| Formula | Space group | System | Functional | net Bader charge on Al in the ground state [e] | Shift in the QTAIM atomic charge of Al from its value in the defect-free crystal [e] |
|---|---|---|---|---|---|
| α-Al2O3 | R-3c | Rh on Al's site, charge 0, atom: Al with 6 O at 1.85 to 2.01 Å, 2.6 Å from the defect | DFT (r2SCAN) | 2.51 | 0.00 |